First-principles data

At the r2SCAN molecular dynamics level, the recoil ejection of HfCl from the surface of a-HfO2 with 6.7 OH per nm², modified by swapping OH for Cl at 6.7 per nm² (single-trajectory MD, 15.26 eV recoil of the whole HfCl group along the outward surface normal, 2 Hf-O and 3 Hf-Cl bonds to the surface, Hf 2.37 Å below the highest atom, 1.19 nm² cell, 0 K, departing fragment including ligands taken along by the kicked atoms and excluding any that broke off) (remark: a learned potential made the glass) shows a rise of the departing fragment at 158.71 fs of 3.51 angstrom, a rise of the departing fragment at 197.01 fs of 4.03 angstrom and a rise of the departing fragment at 240.72 fs of 4.50 angstrom.

According to r2SCAN molecular dynamics, the recoil ejection of WH from the surface of H/W(110) at a coverage of 3.5 atoms/nm² (outward-normal kick to the whole WH group incl. shared ligands, 10 W-W and 2 H-W bonds to the surface, W 1.06 Å below the highest atom, 0.85 nm² cell, 0 K, single trajectory at 10.88 eV recoil, departing fragment = kicked atoms plus ligands still attached, minus any that broke away) has a rise of the departing fragment at 174.62 fs of 3.51 angstrom, a rise of the departing fragment at 234.34 fs of 4.01 angstrom and a rise of the departing fragment at 305.45 fs of 4.50 angstrom.

According to r2SCAN molecular dynamics, the recoil ejection of AlCl from the surface of Cl/Al(111) at a coverage of 3.6 atoms/nm² (kick along the outward normal to the group fragment of 1 Al and 1 Cl as a whole, which has 2 Al-Al and 2 Al-Cl bonds to the surface and whose Al lies 1.65 Å below the highest atom, 0.83 nm² cell at 0 K, one trajectory after a recoil of 2.249 eV, the departing fragment being the kicked atoms with any ligands that hung on them, less any that have broken away) has a rise of the departing fragment at 21.87 fs of 0.55 angstrom, a rise of the departing fragment at 44.15 fs of 1.00 angstrom, a rise of the departing fragment at 102.58 fs of 1.50 angstrom and a rise of the departing fragment at 231.14 fs of 2.01 angstrom.

According to r2SCAN molecular dynamics, the recoil ejection of SiF from the surface of a-Si3N4 with NH2 and NH (reconstructed) + 0.9 HF nm⁻² (17.08 eV kick of the SiF group as a whole away from the surface along its normal, attached through 3 Si-N bonds, Si 2.60 Å below the topmost atom, 1.16 nm² cell at 0 K, one trajectory, fragment = kicked atoms with any co-departing ligands, minus dropped ones) (remark: a learned potential made the glass) has a rise of the departing fragment at 6.48 fs of 0.53 angstrom, a rise of the departing fragment at 13.16 fs of 1.01 angstrom, a rise of the departing fragment at 21.65 fs of 1.51 angstrom, a rise of the departing fragment at 33.05 fs of 2.00 angstrom, a rise of the departing fragment at 49.48 fs of 2.52 angstrom and a rise of the departing fragment at 67.75 fs of 3.00 angstrom.

At the r2SCAN molecular dynamics level, the recoil ejection of F from the surface of (111)-oriented Si slab with one Si-H bond per top atom, to which 1.7 HF per nm² is then added (kick along the outward normal to the F atom, which has 1 F-Si bond to the surface and lies 0.10 Å below the highest atom, 1.15 nm² cell at 0 K, one trajectory after a recoil of 4.324 eV, the departing fragment being the kicked atoms with any ligands that hung on them, less any that have broken away) (remark: may be off, as the trajectory didn't conserve energy well) shows a rise of the departing fragment at 8.28 fs of 0.53 angstrom, a rise of the departing fragment at 17.27 fs of 1.01 angstrom, a rise of the departing fragment at 35.27 fs of 1.51 angstrom, a rise of the departing fragment at 56.27 fs of 2.02 angstrom, a rise of the departing fragment at 101.27 fs of 2.52 angstrom and a rise of the departing fragment at 218.27 fs of 3.01 angstrom.

According to r2SCAN molecular dynamics, the recoil ejection of CuH from the surface of H/Cu(111) at a coverage of 13.7 atoms/nm² (CuH kicked as a unit along the outward surface normal, shared ligands included, 9 Cu-Cu, 2 Cu-H and 2 H-Cu surface bonds, Cu 0.79 Å below the topmost atom, 0.66 nm² supercell, T = 0 K, one 5.716 eV recoil trajectory, fragment taken as the kicked atoms with whatever ligands clung to them, less any lost) has a rise of the departing fragment at 13.95 fs of 0.57 angstrom, a rise of the departing fragment at 26.97 fs of 1.07 angstrom, a rise of the departing fragment at 40.17 fs of 1.55 angstrom, a rise of the departing fragment at 55.57 fs of 2.04 angstrom, a rise of the departing fragment at 73.17 fs of 2.51 angstrom and a rise of the departing fragment at 99.57 fs of 3.03 angstrom.

At the r2SCAN molecular dynamics level, the recoil ejection of RuH from the surface of Ru(0001), with a full layer of H in fcc hollows (RuH kicked as a unit along the outward surface normal, shared ligands included, 9 Ru-Ru, 2 Ru-H and 2 H-Ru surface bonds, Ru 1.04 Å below the topmost atom, 1.01 nm² supercell, T = 0 K, one 8.631 eV recoil trajectory, fragment taken as the kicked atoms with whatever ligands clung to them, less any lost) shows a rise of the departing fragment at 13.99 fs of 0.55 angstrom, a rise of the departing fragment at 27.19 fs of 1.02 angstrom, a rise of the departing fragment at 42.59 fs of 1.53 angstrom, a rise of the departing fragment at 59.77 fs of 2.04 angstrom, a rise of the departing fragment at 79.57 fs of 2.53 angstrom and a rise of the departing fragment at 105.97 fs of 3.03 angstrom.